With GGA-PBE, we obtain for rhombohedral magnesium zirconium titanium sulfide Mg₂ZrTiS₆ (R3) (-2% [11-20] uniaxial strain) (remark: without LO-TO splitting) a highest zone-center phonon of 350 cm-1.
With LDA, we obtain for CaF2-type NiSi₂ (remark: without LO-TO splitting) a highest zone-center phonon of 343 cm-1.
Calculations on WSiC2 (P63mc) with GGA-PBE (remark: without LO-TO splitting) yield a highest zone-center phonon of 765 cm-1.
With GGA-PBE, we obtain for trigonal Sn₃SeTe₂ (P-3m1) (ε_biax = +1.2% in the (0001) plane) (remark: without LO-TO splitting) a highest zone-center phonon of 139 cm-1.
With GGA-PBEsol, we obtain for tetragonal ordered MgSe₀.₂₅Te₀.₇₅ (P-4m2) (ε_biax = +0.75% in the (100) plane) (remark: without LO-TO splitting) a highest zone-center phonon of 289 cm-1.
With GGA-PBEsol, we obtain for Co2ReGa (Fm-3m) (remark: without LO-TO splitting) a highest zone-center phonon of 230 cm-1.
Calculations on tetragonal indium aluminum oxide InAlO₃ (I4/mcm) with SevenNet-l3i5 (machine-learned potential) (remark: without LO-TO splitting) yield a highest zone-center phonon of 852 cm-1.
Calculations on trigonal LiCuB₂Si₂ (P-3m1) with GGA-PBE (remark: without LO-TO splitting) yield a highest zone-center phonon of 809 cm-1.
With GGA-PBEsol, we obtain for ScFe2 (Fd-3m) (remark: without LO-TO splitting) a highest zone-center phonon of 345 cm-1.
Calculations on rhombohedral Si₃C (R3m) (-1% [0001] uniaxial strain) with PET-OMAD-S (machine-learned potential) (remark: without LO-TO splitting) yield a highest zone-center phonon of 733 cm-1.
Calculations on TaRuO4 (P21/c) with MACE-MPA-0 (machine-learned potential) (remark: without LO-TO splitting) yield a highest zone-center phonon of 693 cm-1.
With GFN1-xTB (tight binding), we obtain for In4P2AsSb (P-4m2) (at 6 GPa) (remark: without LO-TO splitting) a highest zone-center phonon of 383 cm-1.
Calculations on orthorhombic SnGePbSiO₈ (Imm2) with GGA-PBEsol (remark: without LO-TO splitting) yield a highest zone-center phonon of 769 cm-1.
With PET-OMat-S (machine-learned potential), we obtain for monoclinic Ag₃Co₃Sn₂ intermetallic (Pm) (remark: without LO-TO splitting) a highest zone-center phonon of 204 cm-1.
With LDA, we obtain for trigonal HfSnSSe₃ (P3m1) (remark: without LO-TO splitting) a highest zone-center phonon of 329 cm-1.
With GGA-PBEsol, we obtain for tetragonal lutetium scandium indium nitride Lu₂ScInN₄ (I-4m2) (remark: without LO-TO splitting) a highest zone-center phonon of 499 cm-1.